DFT results

formula  symmetry  case  method  remark  result
rhombohedral BaRu<sub>2</sub>Sn  R-3m  -  MACE-MPA-0 (machine-learned potential)  -  elastic constant C11 121.1 GPa; elastic constant C12 137.4 GPa; elastic constant C13 22.55 GPa; elastic constant C33 102.2 GPa; elastic constant C44 19.09 GPa
tetragonal Hf<sub>3</sub>Nb<sub>5</sub>Ru<sub>4</sub>  I4/mmm  -  DFT (PBEsol)  -  bulk modulus 200 GPa
monoclinic KAgO<sub>2</sub>  C2/c  ε<sub>biax</sub> = +0.5% in the (001) plane  HSE06 hybrid DFT  -  computed smallest direct gap 3.203 eV
hexagonal CsBr  P6<sub>3</sub>/mmc  initialized in the wurtzite phase  DFT (PBEsol)  -  lowest optical phonon at the zone centre (negative if imaginary) 24.87 cm⁻¹
trigonal Sr<sub>3</sub>YAl<sub>8</sub>  P3m1  -  OFR2  -  density of states within about 0.4 eV of the Fermi level 0.538 states/eV per atom
triclinic Hf<sub>2</sub>Se<sub>4</sub>Br<sub>3</sub>Cl  P1  -  r²SCAN+D3(BJ)  -  density 5.813 g/cm³; mean distance to the nearest neighbour 2.517 Å; lattice constant a 6.670 Å; lattice constant b 6.967 Å; lattice constant c 7.267 Å; mean distance from Cl to its 2 nearest neighbours 2.607 Å
monoclinic Y<sub>4</sub>O<sub>4</sub>I<sub>3</sub>Br  Cm  -  rVV10  -  energy of formation -3.05 eV/atom
Li2RhSb  F-43m  -  SevenNet-0 (machine-learned potential)  -  shear modulus (Hill average) 19.74 GPa; Young's modulus (Hill average) 55.08 GPa; elastic constant C11 94.32 GPa; elastic constant C12 84.04 GPa; elastic constant C44 44.14 GPa; Poisson's ratio (Hill average) 0.395
cubic Ag<sub>3</sub>AsSe<sub>4</sub>  P-43m  -  BLYP  doubtful  density of states within about 0.2 eV of the Fermi level 0.614 states/eV per atom
L10 MnPd  P4/mmm  -0.75% uniaxial strain along [110]  r2SCAN meta-GGA  -  mean transverse strain 0.216 %
Zn2Ag2Al  I4/mmm  -  PET-MAD-S 1.6 (machine-learned potential)  -  bulk modulus 88 GPa
monoclinic Ba<sub>2</sub>Cu<sub>2</sub>O<sub>3</sub>  C2/m  -  r2SCAN meta-GGA  -  energy of formation -1.84 eV/atom